Computed values

## Co2AgAl (space group P4/mmm)
MS0 results
density of states within about 0.4 eV of the Fermi level: 0.582 states/eV per atom
spin polarisation near the Fermi level: -48.05 %
largest spin moment on one atom: 1.422 μB

## VSeS (space group P-3m1), SL with (m, n) = (2, 2)
r2SCAN+D3(BJ) results
density of states within about 0.4 eV of the Fermi level: 0.648 states/eV per atom

## Au2NiRhO4 (space group R-3m), 1 + 1 superlattice
optB88-vdW results
density of states within about 0.4 eV of the Fermi level: 0.351 states/eV per atom
spin polarisation near the Fermi level: 43.00 %
largest spin moment on one atom: 0.809 μB

## HfZrCu2Ga2 (space group P-3m1), SL with (m, n) = (1, 1)
HSE results
density of states within about 0.4 eV of the Fermi level: 0.490 states/eV per atom